DFT results

r2SCAN run on Zr3Pb (P63/mmc) finished: DOS near E_F (about ±0.2 eV) = 0.828 states/eV per atom
r2SCAN run on SnAlAu2Sr (No. 44) finished: DOS near E_F (about ±0.2 eV) = 0.455 states/eV per atom
LDA+SOC run on AlMnTe (No. 216), on the lattice of MnRhTe finished: DOS near E_F (about ±0.2 eV) = 1.060 states/eV per atom, maximum atom-resolved spin moment = 2.773 μB, maximum absolute site-resolved orbital moment m_orb = 0.047 μB
r2SCAN run on RhNiCuSn (F-43m), on the lattice of RhNiCuGa (remark: doubtful: the cells may be in different spin or electronic states, so their differences needn't come from the stated change) finished: DOS near E_F (about ±0.2 eV) = 0.481 states/eV per atom, average v_F = 5.387 10⁵ m/s, spin polarization ratio near the Fermi energy = 2.08 %, maximum atom-resolved spin moment = 0.145 μB
BEEF-vdW run on AgZnSc4Mg4 (No. 65) finished: DOS near E_F (about ±0.2 eV) = 1.169 states/eV per atom
r²SCAN+SOC run on AuCo3Ca2 (No. 166) finished: DOS near E_F (about ±0.2 eV) = 0.595 states/eV per atom, maximum atom-resolved spin moment = 1.651 μB, maximum absolute site-resolved orbital moment m_orb = 0.064 μB
SG4 run on PtTa (No. 51) (remark: doubtful: the average over energy may be far from the value at the Fermi level itself, and can even change the other way) finished: DOS near E_F (about ±0.2 eV) = 0.797 states/eV per atom
AM05 run on Al5Nb3 (No. 42) finished: DOS near E_F (about ±0.2 eV) = 0.680 states/eV per atom
LDA run on YLa2Mg (No. 99) finished: DOS near E_F (about ±0.2 eV) = 1.208 states/eV per atom, average v_F = 2.905 10⁵ m/s
PBEsol run on Hf2Zr2CN3 (Pmmm) finished: DOS near E_F (about ±0.2 eV) = 0.299 states/eV per atom, modulus of rigidity (Hill average) = 175.6 GPa, modulus of elasticity (Hill average) = 432.3 GPa, Poisson's ratio (Voigt–Reuss–Hill average) = 0.231, speed of sound (longitudinal, polycrystalline) = 6.944 km s⁻¹, transverse elastic wave velocity in the polycrystal = 4.106 km s⁻¹
PBEsol+SOC run on XA-type CoFe2Si finished: DOS near E_F (about ±0.2 eV) = 0.437 states/eV per atom, maximum atom-resolved spin moment = 2.596 μB, maximum absolute site-resolved orbital moment m_orb = 0.048 μB
SCAN+rVV10 run on corundum-type Ti2O3 finished: DOS near E_F (about ±0.2 eV) = 0.449 states/eV per atom
r²SCAN+SOC run on CaPdCuP2 (I-4m2) finished: DOS near E_F (about ±0.2 eV) = 0.207 states/eV per atom
TPSS run on ordered Sn0.25Ge0.125Si0.625 (No. 156), -1.6% biaxial strain in the (0001) plane finished: DOS near E_F (about ±0.2 eV) = 0.103 states/eV per atom, strain energy E_s = 6.296 meV per atom, average in-plane stress (tensile positive) = -2.586 GPa
optPBE-vdW run on CuNbTi (No. 129) finished: DOS near E_F (about ±0.2 eV) = 0.930 states/eV per atom
LDA run on Ni2NbHf3 (No. 42) finished: DOS near E_F (about ±0.2 eV) = 0.876 states/eV per atom
HSE06 run on Mn2PtSn (F-43m) (remark: not the ground state) finished: DOS near E_F (about ±0.2 eV) = 0.629 states/eV per atom, spin polarization ratio near the Fermi energy = -70.87 %, maximum atom-resolved spin moment = 4.489 μB
LDA run on NiV4 (No. 12), -1.5% biaxial strain in the (001) plane finished: DOS near E_F (about ±0.2 eV) = 1.224 states/eV per atom
optB88-vdW run on AgVTi2 (No. 131) finished: DOS near E_F (about ±0.2 eV) = 0.991 states/eV per atom
LAK run on AgAuIn4 (P4/mmm) finished: DOS near E_F (about ±0.2 eV) = 0.340 states/eV per atom
PBEsol run on TiTa3N2 (No. 156) finished: DOS near E_F (about ±0.2 eV) = 0.414 states/eV per atom, modulus of rigidity (Hill average) = 124.7 GPa, modulus of elasticity (Hill average) = 323.3 GPa, elastic constant C11 = 443.4 GPa, elastic constant C12 = 142.9 GPa, elastic constant C13 = 190.4 GPa
r2SCAN run on HfGe (Cmcm) finished: DOS near E_F (about ±0.2 eV) = 0.326 states/eV per atom, directionally averaged bare plasma frequency = 3.785 eV, orientation-averaged ρλ product = 20.91 10⁻¹⁶ Ω m²
HSE06 run on YGaGe2 (P4/mmm) finished: DOS near E_F (about ±0.2 eV) = 0.384 states/eV per atom, modulus of rigidity (Hill average) = 35.60 GPa, modulus of elasticity (Hill average) = 92.42 GPa, elastic constant C11 = 113.5 GPa, elastic constant C12 = 50.89 GPa, elastic constant C13 = 59.56 GPa
PBEsol run on Al5Si (No. 65) finished: DOS near E_F (about ±0.2 eV) = 0.400 states/eV per atom
mBEEF run on ZnCu2Zr (No. 225) finished: DOS near E_F (about ±0.2 eV) = 0.329 states/eV per atom, average v_F = 5.881 10⁵ m/s
r2SCAN run on CuNiZr4 (No. 123) finished: DOS near E_F (about ±0.2 eV) = 0.631 states/eV per atom
LDA run on Ge6SiC (No. 160), +1% uniaxial strain along [0001], other dimensions held finished: DOS near E_F (about ±0.2 eV) = 0.064 states/eV per atom, strain energy E_s = 1.197 meV per atom, uniaxial stress (tension positive) = 2.017 GPa
PBEsol run on Y3PtAl3Sn2 (P-62m), on the lattice of Y3CoAl3Sn2 finished: DOS near E_F (about ±0.2 eV) = 0.482 states/eV per atom
r2SCAN run on GaAl2Zr (No. 139) finished: DOS near E_F (about ±0.2 eV) = 0.287 states/eV per atom, average v_F = 7.267 10⁵ m/s, modulus of rigidity (Hill average) = 86.47 GPa, modulus of elasticity (Hill average) = 205.9 GPa, elastic constant C11 = 198.6 GPa, elastic constant C12 = 106.2 GPa
r2SCAN run on GaAgSSe (No. 12) finished: DOS near E_F (about ±0.2 eV) = 0.595 states/eV per atom
HSE06 run on Mo3Nb2 (No. 139) finished: DOS near E_F (about ±0.2 eV) = 0.435 states/eV per atom
HSE06 run on Lu2ZrRh (P4/mmm), on the lattice of Hf2ZrRh finished: DOS near E_F (about ±0.2 eV) = 0.810 states/eV per atom, average v_F = 3.835 10⁵ m/s